* 2L GaSe in the parallel AbbA BccB structure, at +4% biaxial strain, sites lettered from the bottom, anions in capitals: rev-vdW-DF2 with spin-orbit coupling (remark: not checked against measurements) E_VBM relative to the top-surface vacuum level, at k = Γ + 0.19(K − Γ) -5.559 eV, fraction of the VBM probability density in layer 1 from the bottom 49 %, fraction of the VBM probability density in layer 2 from the bottom 51 %, CBM at Γ vs. vacuum (top surface) -4.970 eV, layer-projected weight of the conduction band minimum (CBM) on layer 1 from the bottom 48 %, layer-projected weight of the conduction band minimum (CBM) on layer 2 from the bottom 52 %
* single ZrSe2 sheet placed on a single polar sheet of CuBiP2Se6, √3×√3 on 1×1 cells, rotated by 30°, the polar layer strained to fit, the polar layer's dipole towards ZrSe2, which lies on its side with the Cu: optB86b-vdW (remark: not checked against measurements) VB edge position relative to E_vac on the upper side -5.697 eV, conduction-band minimum (CBM) measured from the upper-surface vacuum level -5.316 eV
* AbC BaC-stacked SnSSe on ZrS2, with SnSSe ordered Se-Sn-S from the bottom, sites lettered from the bottom, anions in capitals, strained to a common lattice: r²SCAN+rVV10 (remark: not checked against measurements) Ev(Γ) vs. top-surface vacuum level -6.581 eV, fraction of the VBM probability density in layer 1 from the bottom 0.00 %, fraction of the VBM probability density in layer 2 from the bottom 100 %, M-point conduction-band minimum (CBM) measured from the upper-surface vacuum level -5.581 eV, layer-projected weight of the conduction band minimum (CBM) on layer 1 from the bottom 85 %, layer-projected weight of the conduction band minimum (CBM) on layer 2 from the bottom 15 %
* stack of two MoSSe monolayers with opposing dipoles (Se-Mo-S/S-Mo-Se) in the AbA BcB arrangement, under a vertical pressure of 2 GPa, sites lettered from the bottom, anions in capitals: optB86b-vdW (remark: not checked against measurements) VB edge position relative to E_vac on the upper side -4.687 eV, conduction-band minimum (CBM) measured from the upper-surface vacuum level -3.927 eV